The phosphorus-boron pair (P_N–B_Ga) in α-GaN (q = 0) was studied in r²SCAN (remark: such values missed their lab check, which had only other elements), where its initial-state contribution to the Ga 2p XPS binding-energy shift from the pristine crystal, averaged over 3 atoms 2.8 Å from the defect centre equals 0.04 eV, its initial-state ΔBE(Ga 2p) vs. defect-free crystal (single atom at r = 3.0 Å from defect center) equals 0.22 eV, its initial-state contribution to the Ga 2p XPS binding-energy shift from the pristine crystal, averaged over 4 atoms 3.2 Å from the defect centre equals 0.15 eV, its initial-state contribution to the Ga 2p XPS binding-energy shift from the pristine crystal, averaged over 2 atoms 3.6 Å from the defect centre equals 0.04 eV and its initial-state contribution to the Ga 2p XPS binding-energy shift from the pristine crystal, averaged over 2 atoms 3.8 Å from the defect centre equals 0.00 eV.
Within r²SCAN, antimony incorporated on the gallium sublattice (Sb_Ga) in ZB GaAs (q = +2) (remark: such values missed their lab check, which had only other elements; one k-point can split like atoms by about 0.3 eV) is found to have an initial-state contribution to the Ga 2p XPS binding-energy shift from the pristine crystal, averaged over 12 atoms 4.1 Å from the defect centre of 0.51 eV.